silanol-terminated SiO2 (α-cristobalite, (101) face) with 4.9 single ≡Si–OH sites per nm², C atom (in C2CoNO3; bonded to O and Co; one of 2 alike) of the adsorbed product of the step Co(CO)3(NO) → Co(CO)2(NO)* + CO, coverage 0.61 per nm² / PBEsol ΔSCF on r2SCAN+rVV10 geometries (remark: not checked against measurements; the product may have lower forms) / core-level C 1s binding-energy shift (relative to C bonded to O and Co in gaseous Co(CO)3(NO)) -1.14 eV
fluorinated (001) surface of monoclinic HfO2 with a bridging F coverage of 7.6 nm⁻², C atom (bonded to 4 F) of intact adsorbed CF4, coverage 0.95 per nm² / HSE06 ΔSCF on r2SCAN+rVV10 geometries (remark: not checked against measurements; one of several forms of this termination; the surface is metastable, as it has a lower form) / core-level C 1s binding-energy shift (relative to C bonded to 4 F in gaseous CF4) -0.28 eV
clean (0001)-oriented α-Al2O3 surface, C atom (bonded to 3 H and Al, and to Al of the surface) of intact adsorbed AlMeCl2, coverage 0.73 per nm² / r2SCAN ΔSCF on r2SCAN+rVV10 geometries (remark: not checked against measurements) / core-level C 1s binding-energy shift (relative to C bonded to 3 H and Al in gaseous AlMeCl2) -0.81 eV / initial-state part of the C 1s shift (relative to C bonded to 3 H and Al in gaseous AlMeCl2) 0.21 eV / final-state (screening) part of the C 1s shift (relative to C bonded to 3 H and Al in gaseous AlMeCl2) -1.02 eV